Within HSE06, monoclinic Ca₂LaYIr₂Zn₂ [C2] is found to have a computed band gap of 0.00 eV.
The Ga_{Ca}[0] defect in hexagonal CaPtGa [P6̄m2] (36-atom cell, from the pure elements) was studied in PBEsol, where its defect formation energy equals 1.30 eV.